Computed values

indium phosphide, (001) in-plane biaxial strain of +0.5%
functional: GW (G0W0@PBE)
calculated smallest valence-to-conduction band gap at the same k-point: 0.839 eV
experiment: unstrained InP (cubic (-43m), F-43m): band gap = 1.35 eV

L10 MnGa (P4/mmm)
functional: PW91
calculated band gap: 0.00 eV

Ru11Mo (R32), uniaxial strain ε = +1% along [1-100]
functional: GFN1-xTB (tight binding)
strain energy: 1.473 meV per atom
uniaxial normal stress (compression negative): 2.981 GPa

CSi3 (P3m1), +2.4% uniaxial strain along [0001], other dimensions held
functional: DFT-PBE
remark: doubtful
strain energy: 8.132 meV per atom

TiHf2C3 (P-3m1)
functional: revPBE
remark: doubtful: it includes the strain energy of another functional's geometry
formation enthalpy: -0.93 eV atom⁻¹

TaLa3O7 (Cmmm), +1% biaxial (001) strain at constant perpendicular cell length
functional: MACE-MPA-0 (machine-learned potential)
strain energy: 2.678 meV per atom
mean in-plane stress σ∥ (positive = tensile): 2.698 GPa

AlInSc2O6 (R3)
functional: MACE-MPA-0+D3(BJ) (machine-learned potential)
formation enthalpy: -3.10 eV atom⁻¹

Na3AuBr4 (I4/mmm)
functional: PW91
remark: doubtful: it includes the strain energy of another functional's geometry
formation enthalpy: -1.24 eV atom⁻¹

GaInCu2O4 (C2/m)
functional: AM05+U
remark: doubtful
orientationally averaged effective hole mass (harmonic average): 2.132 m0

GePb2O6 (C222)
functional: DFT (r2SCAN)
electron band mass: 0.35 m0

NiNd2O4 (I4/mmm), +2% biaxial (110) strain at constant perpendicular cell length
functional: DFT-PBEsol
total magnetic moment per atom: 0.80 μ_B/atom

HfZr2N3 (Immm), +2% biaxial strain in the (100) plane
functional: optB88-vdW
electronic density of states near the Fermi level (within about 0.2 eV): 0.328 states/eV per atom